DFT results

Compound, Space group, Functional, Result
monoclinic V5Te8, C2/m, r²SCAN+rVV10, orbital-resolved DOS at EF for V 3d (eV⁻¹ per V atom) 0.76; orbital-resolved DOS at EF for Te 5s (eV⁻¹ per Te atom) 0.006; orbital-resolved DOS at EF for Te 5p (eV⁻¹ per Te atom) 0.14
orthorhombic TbCoSi, Pnma, r2SCAN, orbital-resolved DOS at EF for Tb 5d (eV⁻¹ per Tb atom) 0.50; orbital-resolved DOS at EF for Co 3d (eV⁻¹ per Co atom) 0.76; orbital-resolved DOS at EF for Si 3p (eV⁻¹ per Si atom) 0.33